| Compound | Symmetry | Theory | Result | experiment |
|---|---|---|---|---|
| Zn3As2O6 | Pbam | HSE06 hybrid DFT | calculated band-gap energy 4.8 eV | - |
| Sc₃Ni₆Ga₂ | Im3̄m | r2SCAN meta-GGA | unsigned quadrupole coupling constant (QCC) of Ni 11.2 MHz; highest nuclear quadrupole resonance frequency of nickel 5.62 MHz; EFG V_zz (Ga) 5.17 ×10²¹ V/m²; asymmetry parameter η of the Ga EFG tensor 0.00; unsigned quadrupole coupling constant (QCC) of Ga 21.4 MHz; highest nuclear quadrupole resonance frequency of gallium 10.7 MHz | - |
| CaCrP₂O₇ | P1̄ | r2SCAN+U | elastic modulus c11 186 GPa; elastic modulus c12 53.8 GPa; elastic modulus c13 40.2 GPa; elastic modulus c22 220 GPa; elastic modulus c23 48.1 GPa; elastic modulus c33 96.3 GPa | - |
| Ag₆AtCl₅ | C2/m | r2SCAN + spin-orbit coupling | r2SCAN-calculated gap including spin-orbit effects 0.92 eV | - |
| Fr2NaCoH6 | P-3m1 | r2SCAN meta-GGA | calculated band-gap energy 2.3 eV | - |
| CoNi | R-3m | r2SCAN meta-GGA | Fermi-level density of states 0.91 per eV per atom | - |
| Na₆InBr₈ | Fm3̄m | r2SCAN+rVV10 | electron density-of-states effective mass 0.92 m₀; effective DOS N_c (T = 300 K) 2.2e+19 per cm³; spacing of the two lowest conduction bands in the spin channel of the CBM 2.60 eV; m_h* 2.1 m₀; hole DOS mass m_dh 2.7 m₀; valence band effective density of states N_v at 300 K 1.1e+20 per cm³ | - |
| Na₂Mn(NH₂)₄ | P2₁/c | r2SCAN meta-GGA | compression modulus 20 GPa | - |
| Th₇Ni₃ | P6₃mc | r2SCAN meta-GGA | NN Th–Ni separation 2.83 Å | - |
| Pt₃AgB | C2/m | r2SCAN meta-GGA | optical dielectric constant (real part, 633 nm) -7.7; Im(ε) at 633 nm 16 | - |
| TbPtP | P-6m2 | r2SCAN meta-GGA | shear modulus G 53.4 GPa; tensile modulus 142 GPa; Poisson ratio (ν) 0.33; mass density 11.2 g/cc; inverse volume compressibility 132 GPa; universal anisotropy factor A_U 0.29 | - |
| AgAu₄Zn₂Al | R3̄m | r2SCAN meta-GGA | unscreened Drude ħω_p 8.50 eV; smallest eigenvalue of the unscreened plasma frequency tensor 7.88 eV; −Re(ε)/Im(ε) at a wavelength of 633 nm 0.94; opaque-surface solar absorptance α_sol 20 %; daylight transmission at 10 nm thickness 24 %; hyperbolic bandwidth 0.00 eV | - |
| Na3RhH6 | Pnma | r2SCAN meta-GGA | shear modulus G 18.6 GPa; tensile modulus 46.3 GPa; Poisson ratio (ν) 0.25; mass density 2.58 g/cc; inverse volume compressibility 30.3 GPa; universal anisotropy factor A_U 0.40 | - |
| SnTe₅ | C2/m | r2SCAN+rVV10 | reflectivity (450 nm) 64 %; reflectivity (550 nm) 54 %; reflectivity (633 nm) 55 %; reflectivity (650 nm) 55 % | - |
| Sr4Fe3MoO12 | Im-3m | r2SCAN+U | largest sphere-integrated spin magnetisation 3.89 μ_B | - |
| copper antimony diselenide | Pm | HSE06 hybrid DFT | calculated band-gap energy 0.0 eV | CuSbSe2 (orthorhombic, Pnma): optical gap = 1.05 eV (single crystal, solvothermally grown) |